Crystal	Space group	System	Theory	HSE06-D4 E_ad of O [eV]	HSE06-D4 E_ad of S [eV]	E_ads(O) − E_ads(S) (HSE06+D4) [eV]
rhombohedral Ca3SrGeSi(0001) surface	R-3m	slab: large	the study of adsorption in HSE06+D4 (starting from r2SCAN's structures)	-0.85	-2.38	1.53
Cu2CdSnS4	I-4	(100) surface	the study of adsorption in HSE06+D4 (starting from r2SCAN+rVV10's structures)	0.71	-0.95	1.66